r²SCAN run on MnO6SnSr2 in P4/mmm (remark: not the ground state; doubtful) finished: density of states within about 0.2 eV of the Fermi energy = 0.089 states/eV per atom, spin polarisation of the electronic states near the Fermi level = -36.48 %